Compound  Space group  Functional  Remark  Formation energy [eV per atom]  expt.
tetragonal Ti2BiLaO6  P4/mmm, No. 123  DFT-PBE  -  -2.60  -
Mo2N  P63/mmc  RPBE  doubtful: it includes the strain energy of another functional's geometry  -0.30  Mo2N (phase not stated): formation enthalpy -19.5 kcal/mol (298.15 K, combustion calorimetry)
Nb2Zr2CN  P4mm  DFT-PBEsol  -  -0.73  -
rhombohedral ordered Na0.6Li0.4F  R-3m, No. 166  SevenNet-l3i5 (machine-learned potential)  -  -2.81  -
trigonal MoTiCN  P3m1, No. 156  rev-vdW-DF2  -  -0.69  -
trigonal ordered Ge0.75Sn0.25  P3m1, No. 156  DFT-r2SCAN  -  0.07  -
cubic GdB6 (gadolinium hexaboride)  Pm-3m, No. 221  PET-OMat-S (machine-learned potential)  -  -0.45  -
Ag2HfWO6  C2  DFT-PBE  -  -1.92  -